First-principles data

## SrCl<sub>2</sub>·2H<sub>2</sub>O (001) (C2/c), outermost layer H, subsurface O and H
r2SCAN+rVV10 results
outer atoms move out from slab middle (H): -0.57 Å

## Cs<sub>4</sub>MnAs<sub>2</sub>S<sub>8</sub> (001) (P-1), outermost layer Cs, subsurface 2 S
r2SCAN+rVV10 results
moment within spheres of topmost atoms (Mn): 4.39 μB

## CaSe<sub>2</sub>O<sub>5</sub> (Pbca), N<sub>O</sub>, site 8c at 0.24 0.13 0.77
HSE06 results
transition level above valence band (+3/+2): 0.23 eV
transition level below conduction band (+3/+2): 4.67 eV
transition level above valence band (+2/+1): 0.66 eV
transition level below conduction band (+2/+1): 4.24 eV
transition level above valence band (+1/0): 0.89 eV
transition level below conduction band (+1/0): 4.01 eV

## Cs(C<sub>2</sub>HO<sub>4</sub>)(C<sub>2</sub>H<sub>2</sub>O<sub>4</sub>)·2H<sub>2</sub>O (-121) (P-1), outermost layer O, subsurface O and H, from the bulk band edges
HSE06 results
electron affinity: 2.90 eV

## LaCu1.5Rh0.5Si2 (I4/mmm), random alloy
r²SCAN results
energy of formation: -0.72 eV/atom

## Ba<sub>3</sub>Mn<sub>2</sub>IrO<sub>9</sub> (10-11) (R-3m), outermost layer BaO, subsurface Ba, from the bulk band edges
HSE06 results
electron affinity: 2.17 eV

## thortveitite-type Sc<sub>2</sub>Si<sub>2</sub>O<sub>7</sub>
r²SCAN results
energy above hull: 0.0 meV/atom
cohesive energy: 6.83 eV/atom
density: 3.39 g/cm³
measured: density 3.3 g/cm³ (thortveitite)

## Ca<sub>2</sub>V<sub>3</sub>O<sub>8</sub> (110) (C2/m), outermost layer O, subsurface O and CaV, from the bulk band edges
r2SCAN+U results
ionization energy: 4.88 eV